First-principles data

Compound	Symmetry	Functional	Spin-phonon shift Δωs-ph at q = 0 [cm-1]	Wavenumber of the softest optical mode at Γ across the two spin configurations [cm-1]
YNi2ScO6	No. 146	r²SCAN+U	111	172